1. Ca4Al6O13 (I-43m): r2SCAN+U four-phonon scattering fraction for heat-carrying modes at 300 K from the Boltzmann transport equation with r2SCAN+U 7.0 %
2. KNaSe (1 0 1) (Pnma): r2SCAN+rVV10 γ_surf 0.4 J/m2